Computed values

Compound & Case & Theory & Remark & Vertical ionization energy [eV] & Adiabatic ionisation energy [eV] \\
\hline
gaseous W(NtBu)(NMe2) & name: (tert-butylimido)(dimethylamido)tungsten & ωB97M-V//ωB97X-D3(BJ) & not checked against measurements; a ground state's spin is unsure; spin-contaminated & 7.00 & 6.14 \\